Crystal & Symmetry & Case & Functional & Remark & Effective mass of electrons [m0] \\
\hline
wolframite-type magnesium tungstate & - & (001) in-plane biaxial strain of +1% & BLYP & - & 2.05 \\
Sc$_4$Cu$_2$AsPSe$_4$ & C222 & - & DFT (PBEsol) & doubtful & 1.13 \\
InSc$_3$Li$_4$Te$_8$ & C2/m & - & DFT (r2SCAN) & doubtful: the gap is so narrow that the bands may be inverted & 0.19 \\
Be2SSe & I-42d & -2% biaxial strain in the (100) plane & hybrid DFT (HSE06) & doubtful & 0.34 \\
HgSn$_2$Pb$_2$S$_5$ & Cm & (001) in-plane biaxial strain of +1.5%, no out-of-plane cell relaxation & hybrid DFT (HSE06) & - & 0.33 \\
ordered Cd$_{0.125}$Zn$_{0.875}$S$_{0.75}$Se$_{0.25}$ & P3m1 & - & AK13 & - & 0.30 \\
TiMg$_6$O$_8$ & Fm-3m & +1% uniaxial deformation along [001] & DFT (PBEsol) & doubtful & 2.77 \\
CdCu$_2$SiS$_2$Se$_2$ & C2 & - & DFT (PBEsol) & - & 0.11 \\